| compound | functional | remark | thermochemical threshold energy at 0 K [eV] |
|---|---|---|---|
| gas-phase dissociative ionization e⁻ + Se(OH)(OMe) → Se(OMe) + OH⁺ + 2 e⁻ | r²SCAN-D4//ωB97X-D3(BJ) | not checked against measurements | 15.77 |